Task: estimate the PET-MAD-S 1.6 (machine-learned potential) result for Cd2Al3GaSe8 (C2) (remark: without LO-TO splitting).
Answer: highest phonon wavenumber at q = 0 (without LO–TO splitting) 386 cm-1